Simulation summary

Sr4TeSe3 (I4/mmm) was studied in GGA-PBEsol, where its energy per atom referenced to the P4/mmm atomic arrangement equals 2.238 meV atom⁻¹ and its directionally averaged hole effective mass (harmonic mean) equals 0.376 m_e.

Within HSE, GaInAs2 (R-3m) (remark: doubtful: it includes the strain energy of another functional's geometry) is found to have an energy per atom referenced to the P4/mmm atomic arrangement of -30.53 meV atom⁻¹.

Within r²SCAN, MoTlOF2 (Imma) (C2/m order) (remark: doubtful: it includes the strain energy of another functional's geometry) is found to have an energy per atom referenced to the P4/mmm atomic arrangement of -36.86 meV atom⁻¹.

FeLaMg2Ba (P4/mmm) (Pmmm order) was studied in SCAN+rVV10 (remark: doubtful: it includes the strain energy of another functional's geometry), where its energy per atom referenced to the P4/mmm atomic arrangement equals -0.184 meV atom⁻¹.

PdHgIn4 (R-3m) was studied in PET-MAD-S 1.6 (machine-learned potential), where its energy per atom referenced to the P4/mmm atomic arrangement equals 3.683 meV atom⁻¹.

Mg3AuRh4 (Cmmm) was studied in BEEF-vdW (remark: doubtful: it includes the strain energy of another functional's geometry), where its energy per atom referenced to the P4/mmm atomic arrangement equals 1.308 meV atom⁻¹.

AlPd6Hf (Cmmm) (Cmmm order) was studied in mBEEF (remark: doubtful: it includes the strain energy of another functional's geometry), where its energy per atom referenced to the P4/mmm atomic arrangement equals 14.43 meV atom⁻¹.

Within HSE, CdHgSe2 (Fd-3m) (remark: doubtful: it includes the strain energy of another functional's geometry) is found to have an energy per atom referenced to the P4/mmm atomic arrangement of 19.59 meV atom⁻¹.

Sc3HfAg4 (I4/mmm) (I4/mmm order with 50% unlike pairs) was studied in r2SCAN+SOC (remark: doubtful: it includes the strain energy of another functional's geometry), where its energy per atom referenced to the P4/mmm atomic arrangement equals 4.478 meV atom⁻¹.

Within SG4, Zn2RuZr3 (I4/mmm) (I4/mmm order with 56% unlike pairs) (remark: doubtful: it includes the strain energy of another functional's geometry) is found to have an energy per atom referenced to the P4/mmm atomic arrangement of 28.47 meV atom⁻¹.

La2SbSe (R-3m) was studied in RPA@r2SCAN, where its energy per atom referenced to the P4/mmm atomic arrangement equals -11.37 meV atom⁻¹.

Ni9Co2Mn (I4/mmm) (I4/mmm order with 56% unlike pairs) was studied in MEAM (force field), where its energy per atom referenced to the P4/mmm atomic arrangement equals 0.648 meV atom⁻¹.

Within WC, Mo2NbTa3 (I4/mmm) (I4/mmm order with 67% unlike pairs) (remark: doubtful: it includes the strain energy of another functional's geometry) is found to have an energy per atom referenced to the P4/mmm atomic arrangement of 8.831 meV atom⁻¹.

Within vdW-DF2, In2AgAu9 (I4/mmm) (I4/mmm order with 56% unlike pairs) (remark: doubtful: it includes the strain energy of another functional's geometry) is found to have an energy per atom referenced to the P4/mmm atomic arrangement of -1.280 meV atom⁻¹.

AlGa2Co3 (I4/mmm) (I4/mmm order with 56% unlike pairs) was studied in WC (remark: doubtful: it includes the strain energy of another functional's geometry), where its energy per atom referenced to the P4/mmm atomic arrangement equals 0.332 meV atom⁻¹.

Within DFT-LDA, PdRu3Sc4 (I4_1/amd) (remark: doubtful: it includes the strain energy of another functional's geometry) is found to have an energy per atom referenced to the P4/mmm atomic arrangement of 0.541 meV atom⁻¹.

Within DFT-LDA, AlFe3SiGe (P4/nmm) (remark: doubtful: it includes the strain energy of another functional's geometry) is found to have an energy per atom referenced to the P4/mmm atomic arrangement of -0.924 meV atom⁻¹.

HfZrAg (I4mm) was studied in SG4 (remark: doubtful: it includes the strain energy of another functional's geometry), where its energy per atom referenced to the P4/mmm atomic arrangement equals -1.432 meV atom⁻¹.

Within DFT-LDA, ZrInN2 (R-3m) (remark: doubtful: it includes the strain energy of another functional's geometry) is found to have an energy per atom referenced to the P4/mmm atomic arrangement of 32.08 meV atom⁻¹.

PbPd6Sb (Cm) was studied in TM (remark: doubtful: it includes the strain energy of another functional's geometry), where its energy per atom referenced to the P4/mmm atomic arrangement equals -0.509 meV atom⁻¹.

Mn3Nb2Ta (I4/mmm) (I4/mmm order with 56% unlike pairs) was studied in MS-PBEl (remark: doubtful: it includes the strain energy of another functional's geometry), where its energy per atom referenced to the P4/mmm atomic arrangement equals 0.153 meV atom⁻¹.

Within DFT-LDA, Pb4SSeTe2 (I4/mmm) (remark: doubtful: it includes the strain energy of another functional's geometry) is found to have an energy per atom referenced to the P4/mmm atomic arrangement of -14.93 meV atom⁻¹.

NiRu2Hf3 (I4/mmm) (I4/mmm order with 56% unlike pairs) was studied in HSEsol (remark: doubtful: it includes the strain energy of another functional's geometry), where its energy per atom referenced to the P4/mmm atomic arrangement equals 3.967 meV atom⁻¹.

Within r2SCAN-L, Zn2RuTi3 (I4/mmm) (I4/mmm order with 56% unlike pairs) (remark: doubtful: it includes the strain energy of another functional's geometry) is found to have an energy per atom referenced to the P4/mmm atomic arrangement of 24.05 meV atom⁻¹.

Within PET-MAD-S 1.6+D3(BJ) (machine-learned potential), PtCsFrH2 (P4/nmm) is found to have an energy per atom referenced to the P4/mmm atomic arrangement of 2.176 meV atom⁻¹.

Within GGA-PBEsol, PbCa3Se4 (Imma) is found to have an energy per atom referenced to the P4/mmm atomic arrangement of 0.795 meV atom⁻¹ and a directionally averaged hole effective mass (harmonic mean) of 0.179 m_e.

RhW2Ti3 (I4/mmm) (I4/mmm order with 67% unlike pairs) was studied in OFR2 (remark: doubtful: it includes the strain energy of another functional's geometry), where its energy per atom referenced to the P4/mmm atomic arrangement equals 17.20 meV atom⁻¹.

Within SG4, Zn6AgSc (Cmmm) (Cmmm order) (remark: doubtful: it includes the strain energy of another functional's geometry) is found to have an energy per atom referenced to the P4/mmm atomic arrangement of 46.46 meV atom⁻¹.

Pb2SeTe (Imma) was studied in HSE12 (remark: doubtful: it includes the strain energy of another functional's geometry), where its energy per atom referenced to the P4/mmm atomic arrangement equals -13.13 meV atom⁻¹.

Within HSE, Al3Ru4Nb (I4_1/amd) (remark: doubtful: it includes the strain energy of another functional's geometry) is found to have an energy per atom referenced to the P4/mmm atomic arrangement of 1.405 meV atom⁻¹.

InZr6Hf (Amm2) was studied in HSE (remark: doubtful: it includes the strain energy of another functional's geometry), where its energy per atom referenced to the P4/mmm atomic arrangement equals 11.59 meV atom⁻¹.

Within DFT-LDA, Zn2GdSiGe (P4/nmm) (remark: doubtful: it includes the strain energy of another functional's geometry) is found to have an energy per atom referenced to the P4/mmm atomic arrangement of 5.987 meV atom⁻¹.